[HLE17] AlCu2BS4 in I-4, No. 82, +0.8% (001) biaxial strain: calculated direct band gap = 3.079 eV
[DFT (PBEsol)] Zn3BeS3Se in R3m, No. 160: calculated direct band gap = 2.354 eV
[HSE06 hybrid DFT] Rb3BAs2 in C2/c, No. 15, at 3 GPa: calculated direct band gap = 2.425 eV
[HSE06+D3(BJ)] ZrPtS3Te in P3m1: calculated direct band gap = 0.888 eV